Calculated properties

Mg6S2SeTe3 [Cm] was studied in BLYP, where its calculated band gap E_g equals 2.30 eV.
Within GGA-PBE, MnPtTe2 [Imm2] ((001)-plane biaxial strain: +2.4%) is found to have a near-Fermi-level density of states (DOS, window half-width ≈ 0.2 eV) of 0.593 states/eV per atom, a spin polarization near the Fermi level of -13.02 % and a largest atomic spin magnetic moment of 3.879 Bohr magnetons.